DFT results

Mg at the grain boundary of a Σ5 (001) twist bicrystal of fcc Rh, on Rh sites, solute coverage 1.38 atoms/nm²; DFT (r2SCAN); shortest Mg–Rh interatomic distance 2.77 Å; net atomic charge of the Mg solute from Bader analysis 1.61 e; expansion normal to the boundary relative to the clean boundary 0.01 Å
In-Zn-O in the amorphous phase (In:Zn at. ratio 1:2), Zn atom (bonded to 4 O at 1.95 to 2.07 Å) (the higher in coupling of 2 such), quenched sample no. 6, free of defects; r2SCAN with semicore states (remark: such values missed their lab check; a learned potential made the glass); nuclear quadrupole coupling constant C_Q of ⁶⁷Zn 15.6 MHz
COOH(a) → CO2(a) + H(a) on HfN(100)-Hf/N; harmonic transition-state theory on optB88-vdW//rev-vdW-DF2 (remark: the same calculation in rev-vdW-DF2 missed its lab check on barriers); log10(k_f/s⁻¹) at 200 °C 3.6; log10(k_f/s⁻¹) at 300 °C 5.2; log10(k_f/s⁻¹) at 400 °C 6.3; log10 of the reverse reaction rate per site in s⁻¹ at unit coverages and 300 °C -2.1
Ir(acac)(CO)2* → Ir(CO)2* + acac* on Ir(211) with 6.6 CH3 nm⁻² preadsorbed, 1.82 nm² cell, acac: acetylacetonate; harmonic transition-state theory on rev-vdW-DF2 (remark: this method missed its lab check on clean surfaces' barriers; may be too fast, as any rise to the separated fragments isn't counted); log10(k_f/s⁻¹) at 200 °C 11.2; log10(k_f/s⁻¹) at 300 °C 11.6; log10(k_f/s⁻¹) at 400 °C 11.9; log10 of the reactive sticking probability at 300 °C, assuming no blocking by the layer 0.0
one Zr atom on free-standing monolayer 1H-MoTe2 with O in place of one Te of the upper face, where it lands from below; r2SCAN+rVV10; Bader charge on the Zr atom 1.02 e; Hirshfeld spin moment of Zr 1.85 Bohr magnetons; total spin moment M_tot 4 Bohr magnetons; minimum Zr–Te distance 2.77 Å
hydroxylated (-111)-oriented monoclinic ZrO2 surface with 4.5 × 10¹⁴ bridging OH/cm², band of the O-H stretch of OH bonded to Hf and Zr (one mode per cell) at the reacting site after the step O-HfCl3* + H2O → O-HfCl2(OH)* + HCl (earlier: HfCl4 binds at O-H and loses Cl as HCl), cell covering 1.3 square nanometres; DFT (PBEsol) (remark: such values missed their lab check in r2SCAN+rVV10; the product may have lower forms); ω_harm 3604 cm-1
interstitial H in amorphous In-Ga-Zn oxide (In:Ga:Zn = 2:3:1); HISS (remark: a learned potential made the glass; the activation energy is too high, to judge by measurements); standard deviation across samples of the long-range diffusion barrier starting from the lowest-energy site, charge +1 0.14 eV
Cl on O's site in amorphous InGaZnO4 of low density (5.53 g/cm³), at an O site originally bonded to Ga at 1.86 Å, Zn at 1.96 Å, In at 2.11 Å; DD-PBE0 (remark: a learned potential made the glass; not checked against measurements; one site in one model); Fermi level, counted upwards from the conduction band minimum, at which the ion takes two electrons and parts into a neutral O vacancy and a distant ion (charge +1) 0.18 eV
gas-phase reaction CuCl + CH3CH2OH → Cu(CH3CH2O) + HCl; PBE0-D3(BJ)//ωB97X-D3(BJ) (remark: the same calculation in ωB97M-V missed its lab check on transition metals' reaction enthalpies); enthalpy change of the reaction at 298 K 124.8 kJ/mol
Si0.5Ge0.5(100), with OH on each dimer's Si and H on its Ge, on alternate sides of the row, etch step (*Ge)2(*GeH)Si(OH) + H2O(g) → (*Ge)(*GeH)Si(OH)2 + *GeH (H2O breaking the Si-Ge back bond), at the Si that starts bonded to O at 1.66, Ge at 2.38, Ge at 2.39 and Ge at 2.46 Å, whose 2.39 Å bond breaks, 1.22 nm² cell; transition-state theory on HSE06-D3(BJ)//r2SCAN+rVV10 (remark: r2SCAN+rVV10 missed its lab check on barriers; one random arrangement of the alloy); base-10 logarithm of the reaction rate in s⁻¹ per unoccupied site, starting from the gaseous reactant at 1 Torr and 25 °C -14.6; base-10 logarithm of the reaction rate in s⁻¹ per unoccupied site, starting from the gaseous reactant at 1 Torr and 250 °C -7.8; base-10 logarithm of the reaction rate in s⁻¹ per unoccupied site, starting from the gaseous reactant at 1 Torr and 600 °C -4.0; log10 of the forward rate constant (s⁻¹) at 25 °C, starting from the adsorbed reactant -13.8; log10 of the forward rate constant (s⁻¹) at 250 °C, starting from the adsorbed reactant -2.9; log10 of the forward rate constant (s⁻¹) at 600 °C, starting from the adsorbed reactant 2.9
α-Al2O3 (R-3c), Sc on Al's site, charge -1, spin 1/2, about C1 symmetry, nucleus: Al with 6 O at 1.84 to 2.00 Å, 2.84 Å from the atom with the most spin, mean of 2 alike; hybrid DFT (HSE06) (remark: the isotropic part lacks core polarization); principal ²⁷Al hyperfine coupling of smallest magnitude 7.37 MHz; intermediate-magnitude principal value of the ²⁷Al hyperfine tensor 7.61 MHz; largest-magnitude principal component of A(²⁷Al) 9.30 MHz
silicon dangling bond with two O back-bonds and one Si back-bond near the SiO2/Si(110) interface, 1.4 Å into the amorphous SiO2 from interface 1, total charge 0, reaction: Si• + H2 → Si-H + H; hybrid DFT (HSE06) (remark: one path at one site in one model; this method missed its lab check); ΔE_rxn (separated reactants → separated products) 0.72 eV